Computed values

1. hydrogen-covered (0001̄) face of 4H-SiC with bilayer-high surface steps, reaction Al(CH3)3(g) + H* → Al(CH3)2* + CH4(g) (exchange with a surface group; the two bonds swap partners) at a surface Si atom at a step's edge, 2.62 nm² cell: transition-state theory on RPBE//r2SCAN+rVV10 (remark: not checked against measurements) log10 of the reaction rate per free site in s⁻¹ from the gas at 1 Torr and 1100 °C -7.3, log10 of the reaction rate per free site in s⁻¹ from the gas at 1 Torr and 1350 °C -6.0, log10 of the reaction rate per free site in s⁻¹ from the gas at 1 Torr and 1600 °C -5.1
2. gaseous diisopropylzinc (Zn(iPr)2), Zn atom (bonded to 2 C), isolated molecule: r2SCAN+rVV10 zinc–carbon bond length 1.94 Å
3. anatase TiO₂ supercell of 12 formula units with 2 Ti replaced by Bi and 1 O vacancy, lowest arrangement found, stress-free, space group P1: r2SCAN+rVV10 (remark: not checked against measurements; the anatase cell is partly reconstructed) average Bi bond length 2.266 Å, minimum Bi bond distance d_min 2.108 Å, effective number of neighbours coordinating bismuth 5, largest deviation of Bi from its ideal lattice site 0.49 Å, average Ti bond length 1.913 Å, minimum Ti bond distance d_min 1.733 Å
4. amorphous InZnO_x (In/Zn = 1/1), O atom (bonded to 1 In and 2 Zn; 3.92 Å from the defect) at interstitial H (charge +1; as a hydroxyl; nearest metals In at 2.5 Å, In at 2.7 Å, In at 2.7 Å, Zn at 2.8 Å and Zn at 2.9 Å): HSE06 on r2SCAN geometries (remark: such values missed their lab check; a learned potential made the glass; includes a lasting rearrangement of the glass) ¹⁷O quadrupolar coupling constant C_Q 4.61 MHz
5. non-crystalline In–Ga–Zn oxide with [In]:[Ga]:[Zn] = 1:4:1, 12 In atoms, defect-free, quenched sample 2: r2SCAN with semicore states (remark: such values missed their lab check, which had only other elements; a learned potential made the glass) mean absolute ¹¹⁵In quadrupolar coupling constant C_Q over all sites 227 MHz, ⟨abs(C_Q)⟩ of ¹¹⁵In over the 7 sites with 5 In–O bonds each 253 MHz, ⟨abs(C_Q)⟩ of ¹¹⁵In over the 4 sites with 6 In–O bonds each 182 MHz
6. amorphous In-Ga oxide (In:Ga = 3:1), O atom (bonded to 3 In; 3.48 Å from the defect) at an O vacancy holding one H (charge +1; as H on metal; the missing O was bonded to 2 In and 1 Ga; nearest metals Ga at 1.8 Å, In at 2.6 Å, In at 2.6 Å, Ga at 2.9 Å and In at 3.6 Å): HSE06 on r2SCAN geometries (remark: such values missed their lab check; a learned potential made the glass) ¹⁷O quadrupolar coupling constant C_Q 5.75 MHz
7. near-interface Ga dangling bond backed by three N, Si₃N₄ on the polar faces of Al₀.₂₅Ga₀.₇₅N, 0.6 Å into the Al0.25Ga0.75N from interface 1, the metal face, (0001), of Al0.25Ga0.75N against Si3N4, total charge 0, reaction: Ga• + H2 → Ga-H + H: r2SCAN meta-GGA (remark: one path at one site in one model; the released atom ends up bonded, not free; an end point may not be fully relaxed; more than one step, with one saddle converged; the path dips below its start; not checked against measurements) forward activation energy 0.29 eV
8. free pair of neutral beryllium and gold atoms, lowest electronic state found, positive if the Au end is positive: scalar-relativistic r2SCAN dipole moment at a separation of 0.15 Å 0.26 D, dipole moment at a separation of 0.2 Å 0.25 D, dipole moment at a separation of 0.25 Å 0.16 D, dipole moment at a separation of 0.3 Å -1.66 D, dipole moment at a separation of 0.35 Å -1.84 D, dipole moment at a separation of 0.4 Å -1.77 D